## ScNO4 (I-4)
mBJ results
calculated minimum direct band gap: 4.429 eV

## Zn6Se5Te (R3, #146)
Stillinger-Weber (force field) results
remark: without LO-TO splitting
highest optical phonon frequency at Γ: 329 cm-1

## Ge3Si13 (Cm), +2% uniaxial strain along [100], other dimensions held
PBE0@PBE results
calculated electronic band gap: 1.6 eV

## Zr2TiN3 (I4/mmm, #139)
revTPSS results
calculated electronic band gap: 0.0 eV

## AlPt2 (I4/mmm, #139)
AM05 results
remark: doubtful
avg. Fermi velocity vF: 8.229 10⁵ m/s

## IrRh2Al (P4/mmm)
GGA-PBEsol results
elastic constant C33: 349.3 GPa
elastic constant C44: 149.0 GPa
intraband plasma frequency ωp (isotropic average): 5.900 eV
ħω_p,ab: 6.365 eV
ωp ∥ c: 4.838 eV
bulk resistivity × MFP, directional mean: 6.920 10⁻¹⁶ Ω m²

## Al4PAs2Sb (Pm)
MACE-MPA-0 (machine-learned potential) results
mean atomic volume: 24 A^3/atom

## Sn2SiS4 (P2_1/c, #14), +1.5% axial strain in the [010] direction
rev-vdW-DF2 results
directional harmonic mean hole mass ⟨1/mh*⟩⁻¹: 1.270 m₀
energy difference ΔE with respect to the unstrained lattice: 0.362 meV per atom
uniaxial stress σ (positive in tension): 0.367 GPa

## FeIrPd2 (Fm-3m)
rSCAN results
magnetic moment: 1.0 Bohr magnetons per atom

## Li2YInO4 (I-4m2, #119)
r²SCAN results
ΔEf: -2.5 eV/atom

## Sn3Hf3P5N3 (P-6, #174)
RPBE results
remark: doubtful: it includes the strain energy of another functional's geometry
ΔEf: -0.2 eV/atom

## W3Mo2C5 (Cm), -0.75% biaxial strain in the (100) plane
GGA-PBEsol results
D(E) averaged from about 0.2 eV below to about 0.2 eV above EF: 0.176 states/eV per atom
energy difference ΔE with respect to the unstrained lattice: 3.162 meV per atom
average in-plane normal stress (+ tensile, − compressive): -6.540 GPa